DFT results

| Crystal | Case | Theory | Remark | Energy relative to AbBcBbA BcCaCcB stacking at -2 V/nm [meV per unit cell] | Energy relative to AbBcBbA BcCaCcB stacking at -1 V/nm [meV per unit cell] | Energy relative to AbBcBbA BcCaCcB stacking at -0.4 V/nm [meV per unit cell] | Energy relative to AbBcBbA BcCaCcB stacking at 0 V/nm [meV per unit cell] | Energy relative to AbBcBbA BcCaCcB stacking at 0.4 V/nm [meV per unit cell] | Energy relative to AbBcBbA BcCaCcB stacking at 1 V/nm [meV per unit cell] |
|---|---|---|---|---|---|---|---|---|---|
| parallel bilayer of MoSi2N4 midway between AbBcBbA BcCaCcB and AbBcBbA CaAbAaC stacking | sites lettered from the bottom, anions in capitals, in an applied vertical field D/ε0, positive upward, atoms held fixed | r2SCAN+rVV10 | not checked against measurements | 11.45 | 11.98 | 12.29 | 12.50 | 12.70 | 13.01 |